Calculated properties

r2SCAN predicts that RhGa2Al (P42/mnm) has a ΔHf of -0.46 eV per atom.
r2SCAN gives LiSrH2I (Cmcm) a ΔHf of -0.96 eV per atom.
r2SCAN predicts that Y2S3 (Pnma) has a ΔHf of -2.39 eV per atom. In the lab, Y2S3 (P21/m) shows a formation enthalpy of -1180 kJ/mol (298 K).
r2SCANh gives Zn4Al4Mo3O16 (P63mc) a ΔHf of -2.43 eV per atom.